DFT results

| compound | space group | system | method | remark | result |
|---|---|---|---|---|---|
| Co4Cu | I4/mmm | neutral Co vacancy (next to 12 Co), 25-atom cell | HSEsol | doubtful: the cells may be in different spin or electronic states, so their differences needn't come from the stated change | density of states within about 0.4 eV of the Fermi energy 0.287 states/eV per atom; electron spin polarization in an energy window around E<sub>F</sub> -29.71 %; total spin magnetic moment of the cell 36.84 μ_B; maximum spin magnetic moment on a single atom 2.121 μ_B |
| HfZrVS<sub>6</sub> | R3 | isolated sheet, 2 layers | LDA | - | density of states within about 0.2 eV of the Fermi energy 0.539 states/eV per atom; electron spin polarization in an energy window around E<sub>F</sub> 98.12 %; maximum spin magnetic moment on a single atom 0.957 μ_B |